Computed values

Q: What does PBEsol give for Ca6Se3O2 (C2/m) (remark: without LO-TO splitting)?
A: The highest zone-center phonon frequency is 302 cm-1.

Task: estimate the PBEsol+SOC result for omega-Mo.
Answer: density of states within about 0.2 eV of the Fermi level 1.320 states/eV per atom and mean Fermi velocity 4.021 10⁵ m/s

Q: What does PET-MAD-S 1.6 (machine-learned potential) give for InAl3P2Sb2 (Cm)?
A: The formation energy is -0.36 eV/atom.

Q: What does r2SCAN give for Ti2CN (Pmma)?
A: The phonon-limited resistivity at 300 K is 42.4 μΩ cm.

Task: estimate the HSEsol result for W6SiAs (Pm-3).
Answer: volume 14.7 Å³/atom

Q: What does MACE-MPA-0 (machine-learned potential) give for Pd2AuIn (P4/mmm)?
A: The volume is 17.2 Å³/atom.

Q: What does PBEsol give for Pb3ZnSTe3 (R3m) (fixed Hg3ZnSTe3 cell)?
A: The density of states within about 0.2 eV of the Fermi level is 0.409 states/eV per atom.

Q: What does HSE06 give for TiIrRhPb (I-4m2)?
A: The calculated band gap is 0.00 eV.